Computed values

gamma-TiCu, -1.2% (100) biaxial strain
functional: HSE06 hybrid DFT
remark: without LO-TO splitting
highest zone-center phonon frequency: 326 cm-1

InScY4Sb6 in Cm
functional: r²SCAN+SOC
computed band gap: 0.00 eV

TaBiV2O10 in Amm2
functional: r2SCAN meta-GGA
remark: without LO-TO splitting
highest zone-center phonon frequency: 977 cm-1

Pb3Sn3SeS5 in No. 8, -1.5% (100) biaxial strain
functional: HSE06 hybrid DFT
volume: 26.9 Å³/atom

PdPtF6 in No. 148, +1% strain applied along the [0001] axis
functional: r2SCAN meta-GGA
lattice constant a: 5.007 Å
lattice constant c: 14.63 Å
density: 6.518 g/cm³
mean distance to the nearest neighbour: 1.988 Å
longest distance from F to its first shell of neighbours: 2.109 Å
measured: unstrained PdPtF6 (LiSbF6 type, R-3): a = 5.04, c = 14.18 Å

Na2AcLuSe4 in No. 10
functional: rMS-RPBEl
volume: 28.6 Å³/atom

Ca3Pd2Au in No. 123
functional: MACE-MPA-0 (machine-learned potential)
elastic constant C44: 24.14 GPa
Poisson's ratio (Hill average): 0.317
longitudinal speed of sound in a polycrystal: 3.559 km/s
transverse speed of sound in a polycrystal: 1.841 km/s
elastic Debye temperature: 216.9 K

WSn2 in No. 140
functional: HSE06 hybrid DFT
formation energy: 0.23 eV/atom

BaP2 in No. 141
functional: PET-OMat-S (machine-learned potential)
remark: doubtful: it relaxed to a cell whose proportions differ from the given one's by over 8%
formation energy: -0.73 eV/atom

CrGeN2 in P63/mmc
functional: PET-OMat-S (machine-learned potential)
bulk modulus: 178 GPa

LaYFe2Ge2Si4 in No. 38
functional: rev-vdW-DF2
density of states within about 0.2 eV of the Fermi level: 0.433 states/eV per atom

Cu3AsSe4 in P-43m, at 1 GPa
functional: PET-OMat-S (machine-learned potential)
remark: without LO-TO splitting
highest zone-center phonon frequency: 207 cm-1

BaBi2O6 in No. 162
functional: PBEsol+D3(BJ)
formation energy: -1.38 eV/atom

HgZn4SeTe4 in No. 8, +0.75% (001) biaxial strain
functional: r2SCAN meta-GGA
energy relative to the unstrained cell: 0.672 meV/atom
mean in-plane stress, positive in tension: 0.499 GPa

CsPbBr3 (cesium lead bromide) in No. 140
functional: optB88-vdW
computed smallest direct gap: 1.873 eV

TiMoPtAl5 in No. 25
functional: GGA-PBEsol
lowest optical phonon at the zone centre (negative if imaginary): 99.25 cm⁻¹
electron-phonon coupling constant λ: 0.679
electrons' mean free path at 300 K: 3.313 nm

Sr2Se3 in No. 109, under 4 GPa
functional: HSE06 hybrid DFT
remark: without LO-TO splitting
highest zone-center phonon frequency: 274 cm-1

Mo2InSn3 in Fmm2
functional: GGA-PBEsol
elastic Debye temperature: 335.9 K

CsIBr2 in R-3m
functional: HSEsol
lowest optical phonon at the zone centre (negative if imaginary): 36.66 cm⁻¹

KMg4Sb3 in R-3m, +3% biaxial strain in the (0001) plane
functional: GGA-PBEsol
remark: without LO-TO splitting
highest zone-center phonon frequency: 299 cm-1

P2S3 (diphosphorus trisulfide) in No. 62
functional: r²SCAN+D3(BJ)
density: 2.572 g/cm³
mean distance to the nearest neighbour: 2.140 Å
lattice constant a: 10.90 Å
lattice constant b: 3.333 Å
lattice constant c: 11.24 Å
mean distance from the P site to its first shell of neighbours: 2.309 Å

FeIr3 in Fmmm
functional: HSE06 hybrid DFT
remark: doubtful
volume: 13.8 Å³/atom

corundum-type indium oxide
functional: HSE06 hybrid DFT
computed band gap: 2.78 eV
measured: optical gap 3.7 eV (corundum (α))

Ta2V2GeSi in No. 99
functional: PET-MAD-S 1.6 (machine-learned potential)
shear modulus (Hill average): 71.89 GPa
Young's modulus (Hill average): 191.1 GPa
elastic constant C11: 241.2 GPa
elastic constant C12: 219.8 GPa
elastic constant C13: 98.70 GPa
elastic constant C33: 359.5 GPa

In2Se (indium(I) selenide) in No. 63
functional: BEEF-vdW
formation energy: -0.33 eV/atom

Hf2PtPd in No. 65
functional: r2SCAN meta-GGA
formation energy: -0.85 eV/atom

Ni2AuGa in No. 123
functional: PBEsol+DMFT
largest lasting moment of a d shell in the paramagnet: 0.087 μB
largest instantaneous moment of a d shell: 0.988 μB
mass enhancement of the quasiparticles: 1.481

Cs2CaS2 in No. 72
functional: optB88-vdW
highest zone-centre vibration of the computed cell: 314.1 cm⁻¹

Cd2Pb2PSb3 in No. 5
functional: PET-OMat-S (machine-learned potential)
shear modulus (Hill average): 13.51 GPa
Young's modulus (Hill average): 35.97 GPa
highest zone-centre vibration of the computed cell: 261.5 cm⁻¹
Poisson's ratio (Hill average): 0.331
longitudinal speed of sound in a polycrystal: 2.956 km/s
transverse speed of sound in a polycrystal: 1.486 km/s

BaTiAs2O8 in No. 164
functional: r2SCAN meta-GGA
formation energy: -2.25 eV/atom

Sr2HgO3 in No. 139
functional: SevenNet-l3i5+D3(BJ) (machine-learned potential)
elastic constant C44: 41.66 GPa
Poisson's ratio (Hill average): 0.276
longitudinal speed of sound in a polycrystal: 4.596 km/s
transverse speed of sound in a polycrystal: 2.556 km/s
elastic Debye temperature: 333.8 K

TaPd in No. 129, -0.8% strain applied along the [100] axis
functional: SevenNet-0 (machine-learned potential)
volume: 16.8 Å³/atom